Computed values

Si-terminated PtSi(011) surface with one Si atom at 3.1 Å depth replaced by Ag, lattice constants ordered b < a < c / BEEF-vdW on rescaled rev-vdW-DF2 geometries (remark: the same calculation in rev-vdW-DF2 missed its lab check on pure metals) / substitution energy (Ag taken from solid Ag, Si returned to solid Si): 1.27 eV / segregation energy (from the like site 5.1 Å deep, negative if this site is favored): 0.09 eV
Ta_Si in WSi2(112) (tetragonal phase, Si termination, depth 0.5 Å) / BEEF-vdW on rescaled rev-vdW-DF2 geometries (remark: the same calculation in rev-vdW-DF2 missed its lab check on pure metals) / substitution energy (Ta taken from solid Ta, Si returned to solid Si): 1.16 eV / segregation energy (from the like site 4.4 Å deep, negative if this site is favored): -0.41 eV
C in place of one Co atom 0.2 Å below the Al/Co-terminated CoAl(110) surface, C relaxes off the site / BEEF-vdW on rescaled rev-vdW-DF2 geometries (remark: the same calculation in rev-vdW-DF2 missed its lab check on pure metals) / substitution energy (C taken from gaseous CH4 minus 2 H2, Co returned to ferromagnetic solid Co): 3.48 eV / segregation energy (from the like site 4.1 Å deep, negative if this site is favored): -1.93 eV
substitutional Al at a lattice site 0.7 Å below the stepped Mo(321) surface / BEEF-vdW on rescaled rev-vdW-DF2 geometries (remark: the same calculation in rev-vdW-DF2 missed its lab check on pure metals) / substitution energy (Al taken from solid Al, Mo returned to solid Mo): -1.25 eV / segregation energy (from the like site 4.0 Å deep, negative if this site is favored): -0.72 eV
Cl in place of one Rh atom 4.5 Å below the stepped Rh(211) surface / rev-vdW-DF2 (remark: this method missed its lab check on pure metals) / substitution energy (Cl taken from gaseous HCl minus ½ H2, Rh returned to solid Rh): 3.44 eV
stepped Ru(10-15) with one top-plane Ru atom replaced by I, I moves off-site on relaxation / r2SCAN+rVV10 on rescaled rev-vdW-DF2 geometries (remark: the same calculation in rev-vdW-DF2 missed its lab check on pure metals) / substitution energy (I taken from gaseous HI minus ½ H2, Ru returned to solid Ru): -2.21 eV / segregation energy (from the like site 3.9 Å deep, negative if this site is favored): -6.02 eV
Si-terminated IrSi(011) surface with one Si atom at 4.5 Å depth replaced by N, indexed with b < a < c, N off-site after relaxation / r2SCAN+rVV10 on rescaled rev-vdW-DF2 geometries (remark: the same calculation in rev-vdW-DF2 missed its lab check on pure metals) / substitution energy (N taken from gaseous NH3 minus 3/2 H2, Si returned to solid Si): 5.51 eV
B in place of one Ti atom in the top plane of the Si/Ti-terminated C54-TiSi2(131) surface, unit cell with a < b < c, B leaves the site during geometry optimization / r2SCAN+rVV10 on rescaled rev-vdW-DF2 geometries (remark: the same calculation in rev-vdW-DF2 missed its lab check on pure metals; metastable, as the impurity lies lower away from the site) / substitution energy (B taken from gaseous BH3 minus 3/2 H2, Ti returned to solid Ti): 1.67 eV